rigid-ion Morse (force field) gives Ba3ZrTi2O9 (space group Cmmm, no. 65) (under uniaxial strain of -1.6% in the [100] direction) a volume of 13.4 Å³ per atom. MS2 gives antifluorite Rh2P a density of states within about 0.2 eV of the Fermi level of 0.304 states/eV per atom and a mean Fermi velocity of 9.016 10⁵ m/s. DFT-r2SCAN predicts that M'-type LuTaO4 has a hole mass (harmonic mean over directions) of 2.033 m_e. DFT-HSE06 gives Na3Li2F5 (space group I4/mmm, no. 139) a calculated band gap of 8.73 eV. In the lab, Ga0.5In0.5As (alloy) shows a band gap of 0.8 eV (polycrystal, 100 K, direct, n = 5e16 to 2.5e18 cm-3, photoconductivity). DFT-HSE06 predicts that CuAu-I ordered InGaAs2 (space group P-4m2, no. 115) (under biaxial strain of -0.75% in the (001) plane) has a calculated band gap of 0.42 eV. DFT (LDA) predicts that Se (space group Pmma, no. 51) (under biaxial strain of +1.5% in the (010) plane) has a density of states within about 0.2 eV of the Fermi level of 0.521 states/eV per atom. PET-MAD-S 1.6 (machine-learned potential) gives Mo6RhPt (space group P4/mmm, no. 123) an energy of formation of 0.04 eV per atom. SevenNet-l3i5 (machine-learned potential) predicts that TiMoCo4 (space group F-43m, no. 216) has a lowest optical phonon at the zone centre (negative if imaginary) of -33.23 cm⁻¹. DFT-PBE gives CoAsO3 (space group R3c, no. 161) (remark: doubtful: it includes the strain energy of another functional's geometry) an energy of formation of -0.86 eV per atom. optB88-vdW predicts that TiNi2Zn (space group Pmmm) has a transverse speed of sound in a polycrystal of 2.763 km/s and an elastic Debye temperature of 397.5 K. DFT-PBE gives Mg2Zn4S5Se (space group P3m1, no. 156) a calculated smallest direct gap of 1.775 eV. PBE+D3(BJ) predicts that WMoS4 (space group R3m, no. 160) (under biaxial strain of +3% in the (0001) plane) has a mean electron mass of 0.59 electron masses. PBE0@PBE predicts that MgPbO2 (space group P4mm, no. 99) has a calculated smallest direct gap of 3.919 eV. DFT (LDA) gives NaTaSO2 (space group P4/mmm, no. 123) (under biaxial strain of -2% in the (110) plane) an energy relative to the unstrained cell of 11.05 meV/atom and a mean in-plane stress, positive in tension of -5.900 GPa. DFT-PBEsol gives CuAl3 (space group P4/mmm) a volume of 14.8 Å³ per atom. DFT (LDA) gives CuSnAl2S5 (space group P3m1, no. 156) (at 4 GPa) a density of states within about 0.2 eV of the Fermi level of 0.325 states/eV per atom.